compound & system & method & remark & energy change on moving the solute from a substitutional site in bulk CuAl$_2$ to the most stable segregation site [eV] \\
\hline
S substituting for Al at the Σ5 (310)[001] symmetric tilt grain boundary in θ-CuAl2 & one solute atom per 0.91 nm² & PBEsol & not checked against measurements & -1.05 \\